## CsHfIO6 (space group P4122)
DFT-r2SCAN results
electronic permittivity: 3.73

## RbLuO$_2$ (space group P6$_3$/mmc, no. 194), temperature: 300
Boltzmann equation in PET-MAD (on a structure that the potential relaxed and DFT didn't) results
mean lattice thermal conductivity at 300 K by the Boltzmann equation in a learned potential: 9.70 W/(m K)
lattice thermal conductivity in its best direction at 300 K by the Boltzmann equation in a learned potential: 12.10 W/(m K)
lattice thermal conductivity in its worst direction at 300 K by the Boltzmann equation in a learned potential: 4.90 W/(m K)
ratio of the best direction's lattice thermal conductivity to the worst's at 300 K by the Boltzmann equation in a learned potential: 2.48
mean lattice thermal conductivity with one isotope of each element at 300 K by the Boltzmann equation in a learned potential: 9.80 W/(m K)
mean width of the phonons, as a share of their frequency, at 300 K by the Boltzmann equation in a learned potential: 1.9 %

## CaHgBr$_4$ (space group C2/m, no. 12)
r2SCAN+rVV10 results
net moment: 0.00 μB/atom

## barium thorate (space group Pnma, no. 62)
DFT-r2SCAN results
net moment: 0.00 μB/atom

## Li$_2$PdCu (space group Fm$\bar{3}$m, no. 225)
DFT-PBEsol results
density: 6.24 g/cm³
states at Fermi level: 0.24 per eV per atom

## LaBeSi (space group P$\bar{6}$m2, no. 187)
DFT-r2SCAN results
volume: 20.4 Å³/atom

## sodium trichloride (space group Pnma, no. 62)
DFT-r2SCAN results
volume: 23.9 Å³/atom

## LiGaAl (space group I41/amd)
DFT-r2SCAN results
energy of formation: -0.19 eV/atom

## Na$_2$BaH$_3$Cl (space group I4mm, no. 107)
rev-vdW-DF2 results
net moment: 0.00 μB/atom

## BaTiTeO$_6$ (space group P312, no. 149)
DFT-HSE06 results
calculated band gap: 4.24 eV

## Th$_2$O$_3$Br$_2$ (space group R$\bar{3}$m, no. 166)
DFT-r2SCAN results
volume: 20.9 Å³/atom

## Li$_3$NiH (space group Pm$\bar{3}$m, no. 221)
DFT-r2SCAN results
energy of formation: 0.05 eV/atom

## CsZnSb (space group P63/mmc)
r2SCAN+rVV10 with independent particles and HSE06's gap results
electronic permittivity by independent particles: 8.80
spread of the onset of absorption between polarisations: 0.93 eV
limiting solar efficiency of a film 500 nm thick: 28.4 %
absorption coefficient at 589 nm: 17.92 per μm

## lead bismuth oxyiodide (space group Cmcm, no. 63)
DD-r2SCANH with spin-orbit coupling results
calculated band gap: 2.96 eV
experiment: PbBiO2I (I4/mmm): optical gap 1.92 eV (powder, diffuse reflectance)

## aluminum vanadate (space group Cc, no. 9)
DFT-r2SCAN results
density: 1.92 g/cm³
energy above competing phases: 39 meV/atom
cohesive energy: 6.09 eV/atom

## Sn2GeBr6 (space group C2/m)
r2SCAN, of the electrons alone results
birefringence: 0.270
refractive index: 2.467